DFT results

MgBe3S4 (P6_3mc) by a calculation of effective masses (r2SCAN on HSE06's structure, without spin-orbit coupling) => distance from the electrons' edge to the other spin's 0.00 eV, electrons' distance to the next band at their edge 1.47 eV, holes' least distance to the next band, among the states near their edge 0.00 eV, hole mass in the lightest direction 1.31 mₑ, hole mass in the heaviest direction 1.83 mₑ, distance from the holes' edge to the other spin's 0.00 eV
YCu2ScO4 (R-3m) by r2SCAN => distance from the electrons' edge to the other spin's 0.00 eV, electrons' distance to the next band at their edge 1.10 eV, holes' least distance to the next band, among the states near their edge 0.00 eV, hole mass in the lightest direction 2.13 mₑ, hole mass in the heaviest direction 10.17 mₑ, distance from the holes' edge to the other spin's 0.00 eV
SrGa12O19 (P6_3/mmc) by a calculation of effective masses (r2SCAN on HSE06's structure, without spin-orbit coupling) => distance from the electrons' edge to the other spin's 0.00 eV, electrons' distance to the next band at their edge 0.55 eV, holes' least distance to the next band, among the states near their edge 0.00 eV, hole mass in the lightest direction 1.98 mₑ, distance from the holes' edge to the other spin's 0.00 eV, holes' distance to the next band at their edge 0.01 eV
Mg4B6O13 (I-43m) by a calculation of effective masses (r2SCAN on HSE06's structure, without spin-orbit coupling) => distance from the electrons' edge to the other spin's 0.00 eV, electrons' distance to the next band at their edge 3.73 eV, holes' least distance to the next band, among the states near their edge 0.00 eV, hole mass in the lightest direction 6.31 mₑ, hole mass in the heaviest direction 6.31 mₑ, distance from the holes' edge to the other spin's 0.00 eV
BN (R3m) by a calculation of effective masses (r2SCAN on HSE06's structure, without spin-orbit coupling) => distance from the electrons' edge to the other spin's 0.00 eV, electrons' distance to the next band at their edge 1.59 eV, holes' least distance to the next band, among the states near their edge 0.00 eV, hole mass in the lightest direction 0.73 mₑ, hole mass in the heaviest direction 1.30 mₑ, distance from the holes' edge to the other spin's 0.00 eV
SiC (Pnnm) by a calculation of effective masses (r2SCAN on HSE06's structure, without spin-orbit coupling) => distance from the electrons' edge to the other spin's 0.00 eV, electrons' distance to the next band at their edge 0.83 eV, holes' least distance to the next band, among the states near their edge 0.00 eV, hole mass in the lightest direction 0.71 mₑ, hole mass in the heaviest direction 1.79 mₑ, distance from the holes' edge to the other spin's 0.00 eV; vs expt.: SiC (6H, P63mc): hole mass = 1 m_e (single overall value)
MgSn(BO3)2 (R-3) by a calculation of effective masses (r2SCAN on HSE06's structure, without spin-orbit coupling) => distance from the electrons' edge to the other spin's 0.00 eV, electrons' distance to the next band at their edge 2.74 eV, holes' least distance to the next band, among the states near their edge 0.00 eV, hole mass in the lightest direction 2.47 mₑ, hole mass in the heaviest direction 14.23 mₑ, distance from the holes' edge to the other spin's 0.00 eV
MgGaSiN3 (P2_1) by a calculation of effective masses (r2SCAN on HSE06's structure, without spin-orbit coupling) => distance from the electrons' edge to the other spin's 0.00 eV, electrons' distance to the next band at their edge 1.46 eV, holes' least distance to the next band, among the states near their edge 0.00 eV, hole mass in the lightest direction 3.16 mₑ, hole mass in the heaviest direction 5.18 mₑ, distance from the holes' edge to the other spin's 0.00 eV
NaLi5MgTe4 (Pmmn) by r2SCAN => distance from the electrons' edge to the other spin's 0.00 eV, electrons' distance to the next band at their edge 0.01 eV, holes' least distance to the next band, among the states near their edge 0.00 eV, hole mass in the lightest direction 0.84 mₑ, hole mass in the heaviest direction 1.69 mₑ, distance from the holes' edge to the other spin's 0.00 eV
Be3Ga4Si3B2N12 (Pc) by a calculation of effective masses (r2SCAN on HSE06's structure, without spin-orbit coupling) => distance from the electrons' edge to the other spin's 0.00 eV, electrons' distance to the next band at their edge 0.57 eV, holes' least distance to the next band, among the states near their edge 0.00 eV, hole mass in the lightest direction 1.77 mₑ, hole mass in the heaviest direction 2.62 mₑ, distance from the holes' edge to the other spin's 0.00 eV
Sr4Sm4Ga3AlO16 (Cm) by r2SCAN => distance from the electrons' edge to the other spin's 0.00 eV, electrons' distance to the next band at their edge 0.36 eV, holes' least distance to the next band, among the states near their edge 0.00 eV, hole mass in the lightest direction 6.97 mₑ, hole mass in the heaviest direction 18.2 mₑ, distance from the holes' edge to the other spin's 0.00 eV
Li2GaBS4 (I-4) by a calculation of effective masses (r2SCAN on HSE06's structure, without spin-orbit coupling) => distance from the electrons' edge to the other spin's 0.00 eV, electrons' distance to the next band at their edge 0.83 eV, holes' least distance to the next band, among the states near their edge 0.25 eV, hole mass in the lightest direction 0.60 mₑ, hole mass in the heaviest direction 0.97 mₑ, distance from the holes' edge to the other spin's 0.00 eV
Li2AlBS4 (I-4) by a calculation of effective masses (r2SCAN on HSE06's structure, without spin-orbit coupling) => distance from the electrons' edge to the other spin's 0.00 eV, electrons' distance to the next band at their edge 1.82 eV, holes' least distance to the next band, among the states near their edge 0.26 eV, hole mass in the lightest direction 1.00 mₑ, hole mass in the heaviest direction 1.23 mₑ, distance from the holes' edge to the other spin's 0.00 eV
α-Ga2O3 by a calculation of effective masses (r2SCAN on HSE06's structure, without spin-orbit coupling) => distance from the electrons' edge to the other spin's 0.00 eV, electrons' distance to the next band at their edge 3.98 eV, holes' least distance to the next band, among the states near their edge 0.05 eV, hole mass in the lightest direction 1.91 mₑ, hole mass in the heaviest direction 1.94 mₑ, distance from the holes' edge to the other spin's 0.00 eV
Li5Ga4Al11O10N10 (Pmc2_1) by a calculation of effective masses (r2SCAN on HSE06's structure, without spin-orbit coupling) => distance from the electrons' edge to the other spin's 0.00 eV, electrons' distance to the next band at their edge 1.26 eV, holes' least distance to the next band, among the states near their edge 0.01 eV, hole mass in the lightest direction 0.60 mₑ, distance from the holes' edge to the other spin's 0.00 eV, holes' distance to the next band at their edge 0.08 eV
MgBeSi2N4 (Pc) by a calculation of effective masses (r2SCAN on HSE06's structure, without spin-orbit coupling) => distance from the electrons' edge to the other spin's 0.00 eV, electrons' distance to the next band at their edge 0.83 eV, holes' least distance to the next band, among the states near their edge 0.00 eV, hole mass in the lightest direction 0.98 mₑ, hole mass in the heaviest direction 2.49 mₑ, distance from the holes' edge to the other spin's 0.00 eV
antifluorite Li2Te (Fm-3m) by r2SCAN => distance from the electrons' edge to the other spin's 0.00 eV, electrons' distance to the next band at their edge 2.17 eV, holes' least distance to the next band, among the states near their edge 0.00 eV, hole mass in the lightest direction 0.78 mₑ, hole mass in the heaviest direction 0.78 mₑ, distance from the holes' edge to the other spin's 0.00 eV
SrO (P63/mmc) by a calculation of effective masses (r2SCAN on HSE06's structure, without spin-orbit coupling) => distance from the electrons' edge to the other spin's 0.00 eV, electrons' distance to the next band at their edge 3.74 eV, holes' least distance to the next band, among the states near their edge 0.20 eV, hole mass in the lightest direction 0.47 mₑ, hole mass in the heaviest direction 3.82 mₑ, distance from the holes' edge to the other spin's 0.00 eV
Mg3BeS4 (Pmn2_1) by a calculation of effective masses (r2SCAN on HSE06's structure, without spin-orbit coupling) => distance from the electrons' edge to the other spin's 0.00 eV, electrons' distance to the next band at their edge 0.71 eV, holes' least distance to the next band, among the states near their edge 0.00 eV, hole mass in the lightest direction 0.79 mₑ, hole mass in the heaviest direction 2.61 mₑ, distance from the holes' edge to the other spin's 0.00 eV